crystal  symmetry  case  method  remark  result
Pd6InBi2  P-62m, hexagonal  -  MACE-MPA-0 (machine-learned potential)  without LO-TO splitting  highest phonon wavenumber at q = 0 (without LO–TO splitting) 169 cm⁻¹
Ba4AuPTeS  Pm, monoclinic  -  PET-OMAD-S (machine-learned potential)  -  elastic-constant Debye temperature T_D 180.1 K
MoIn2SbO8  Cmmm, orthorhombic  neutral Vac(O) center (next to 2 In and 1 Sb), 24-atom host supercell, chemical potentials taken from the elemental phases  r2SCAN meta-GGA  not the ground state  defect formation enthalpy ΔH_f 3.47 eV
SnSi3C2Ge2(110)  Fmm2, orthorhombic  12.3 Å thick film  HSE06 hybrid DFT  doubtful: it includes the strain energy of another functional's geometry  surface energy σ 0.77 J/m2